Calculated properties

Within r2SCAN, PbHg$_4$Se$_2$Te$_3$ (space group I$\bar{4}$m2, #119) (remark: doubtful: the gap is so narrow that the bands may be inverted) is found to have a hole effective mass (harmonic mean over directions) of 0.095 m0.